Calculated properties

formula; case; functional; remark; result
low quartz (silica); interstitial lithium, charge 0, spin 1/2, about C1 symmetry, nucleus: O with 2 Si at 1.60 to 1.61 Å, 3.46 Å from the atom with the most spin; PBEsol on HSE06 geometries; "this charge is never the stable one; its structure isn't quite that of the measured centre"; "isotropic ¹⁷O hyperfine coupling a -23.3 MHz; axial ¹⁷O hyperfine coupling b (A∥ = a + 2b) -1.16 MHz; quadrupole coupling eQVzz/h of ¹⁷O -5.21 MHz; net spin on the atom (in its Voronoi cell) 0.036 electrons"
baddeleyite-type hafnia; cobalt atom occupying a hafnium lattice site, charge -2, spin 3/2, about C1 symmetry, nucleus: O with 2 Hf at 1.98 to 2.00 Å and 1 Co at 2.16 Å, 2.16 Å from the atom with the most spin; HSE06; -; "isotropic ¹⁷O hyperfine coupling a -10.1 MHz; axial ¹⁷O hyperfine coupling b (A∥ = a + 2b) -2.65 MHz; quadrupole coupling eQVzz/h of ¹⁷O -0.48 MHz; field-gradient asymmetry η 0.77; net spin on the atom (in its Voronoi cell) 0.039 electrons; net s spin on the atom (in its PAW sphere) 0.004 electrons"